DFT results

When MoNb2TaS8 in P-6m2, #187 is calculated with GFN1-xTB (tight binding) (remark: doubtful: it relaxed to a cell whose proportions differ from the given one's by over 8%; without LO-TO splitting), the ω_max(Γ) is 397 cm⁻¹.
We ran DFT (PBEsol) on Co2Fe3Mn2 in Cm, #8 (remark: without LO-TO splitting) and found that its ω_max(Γ) is 321 cm⁻¹.
We ran PET-OMAD-S (machine-learned potential) on MoTaHf4Zr2Ge4 in I4mm, #107 (remark: without LO-TO splitting) and found that its ω_max(Γ) is 261 cm⁻¹.
When Ir2Ni2GeSi in P4/mmm, #123 is calculated with MACE-MPA-0 (machine-learned potential) (remark: without LO-TO splitting), the ω_max(Γ) is 354 cm⁻¹.
When RhTa in P21/m, #11 is calculated with HSE06 hybrid DFT (remark: without LO-TO splitting), the ω_max(Γ) is 213 cm⁻¹.
We ran DFT (PBEsol) on magnesium indium telluride (MgIn2Te4) in Ama2, #40 (remark: without LO-TO splitting) and found that its ω_max(Γ) is 271 cm⁻¹.
When a 2D form of Bi2O2ClBr (biaxially strained in plane by -1%) is calculated with DFT-LDA (remark: without LO-TO splitting), the ω_max(Γ) is 535 cm⁻¹.
When BaSb3 in P21/c, #14 is calculated with SevenNet-0 (machine-learned potential) (remark: without LO-TO splitting), the ω_max(Γ) is 126 cm⁻¹.